First-principles data

Formula; Symmetry; Theory; Result
tetragonal LuFeC; P42/mmc; r2SCAN; volume per atom 15 Å^3/atom
cubic CaCl2; Fm-3m; r2SCAN; "maximum eigenvalue of the hole effective-mass tensor 1.00 m₀; energy separation to the next band at the valence band maximum 0.48 eV; closest approach in energy of the top valence band to the next lower band around the VBM 0.32 eV; abs(E_v↑ − E_v↓) 0.00 eV"
CaCd7Al4As4S8; R3m; r2SCAN+rVV10; bulk modulus K 65 GPa
trigonal MgOs2O6; P321; HSE06; calculated band-gap energy 1.1 eV